Simulation summary

CdZnPF (space group P-6m2), (11-20) surface, 6.1 Å film by DFT-LDA -> calculated E_gap 0.95 eV